Computed values

Within PET-MAD-S 1.6 (machine-learned potential), MoSiC2(11-20) in R3m (slab thickness = 6.2 Å) is found to have a specific surface energy of 2.06 J m⁻².

The (010) surface of Cs2CaCd2S4 in C2/m (8.4 Å film) was studied in r²SCAN+D3(BJ), where its specific surface energy equals 0.66 J m⁻².

Co2Fe(101) in I4/mcm (slab thickness = 8.6 Å) was studied in MEAM (force field), where its specific surface energy equals 1.04 J m⁻².

Within r2SCAN, Sc2ZrAl6(10-10) in P6/mmm (slab thickness = 19.9 Å) is found to have a specific surface energy of 1.36 J m⁻².